compound & space group & system & theory & remark & isotropic hyperfine coupling constant of ¹⁷⁷Hf [MHz] & ¹⁷⁷Hf anisotropic hyperfine parameter b (A∥ = a + 2b) [MHz] \\
\hline
monoclinic hafnium oxide & P2$_1$/c & Ti–C complex (Ti$_{\mathrm{Hf}}$–C$_{\mathrm{O}}$), charge +1, spin 1/2, on the O site with 3 Hf at a mean 2.08 Å, about C1 symmetry, nucleus: Hf with 6 O at 2.03 to 2.24 Å and 1 C at 2.68 Å, 2.68 Å from the atom with the most spin & DD-PBE0 on HSE06 geometries & hardly checked against measurements for such a metal; this charge is never the stable one; the isotropic part lacks core polarization & 10.6 & 1.73 \\